Computed values

With HSE06 hybrid DFT, we obtain for In on Al's site near the interface of amorphous Al2O3 on amorphous InGaZnO4 (0.8 Å into the amorphous Al2O3 from interface 1, at a site bonded to 4 O) (remark: one site in one model; shallow levels aren't counted) a most stable charge state over the full EF range of the a-InGaZnO4 bandgap of 0.00 e.

Calculations on substitutional W on the Ga site near the a-SiO2/a-InGaZnO4 interface, model 2 (in the amorphous InGaZnO4, 6.8 Å away from interface 1) with r2SCAN meta-GGA (remark: one site in one model; shallow levels aren't counted; includes a wider rearrangement of the stack) yield a most stable charge state over the full EF range of the a-InGaZnO4 bandgap of 3 e.

Calculations on hydrogen interstitial near the heterointerface of an amorphous HfO2 film on amorphous InGaZnO4 (site in a-HfO2 at 3.7 Å from interface no. 2, bound to 1 O in the +1 state and to 2 Hf in the -1 state) with HISS (remark: one site in one model; shallow levels aren't counted) yield a most stable charge state over the full EF range of the a-InGaZnO4 bandgap of 1 e.